First-principles data

initially unpassivated, dimerized silicon (100) in the buckled p(2×2) structure, after taking up 6.8 HF per nm² by adsorption, cell area 1.18 nm²
functional: r2SCAN+rVV10
remark: a rebuilt layer, which a real surface needn't reach; from a provisional projection
mean H-Si ICOHP (added H bonded to 1 Si): -6.16 eV
mean H-Si bond order ICOBI (added H bonded to 1 Si): 0.94